Computed values

Calculations on an In atom (neighbours O at 2.05, 2.11, 2.19, 2.23 and 2.34 Å; H at 2.13 Å; nearest metal Zn at 3.01 Å; 2.13 Å from the defect) at an O vacancy holding one H (charge 0; as H on metal; the missing O was bonded to 2 In and 1 Zn; nearest metals In at 2.1 Å, Zn at 2.2 Å, In at 2.4 Å, Ga at 3.1 Å and Ga at 3.8 Å) in amorphous InGaZnO4 of low density (4.75 g/cm³) with LAK on r²SCAN geometries (remark: not checked against measurements; a learned potential made the glass; it may ionize in a larger cell; the isotropic part lacks core polarization; this form is never the stable one in HSE06) yield an isotropic ¹¹⁵In hyperfine coupling of 135 MHz, a principal ¹¹⁵In hyperfine value (smallest in size) of 127 MHz, a principal ¹¹⁵In hyperfine value (middle in size) of 127 MHz and a principal ¹¹⁵In hyperfine value (largest in size) of 151 MHz.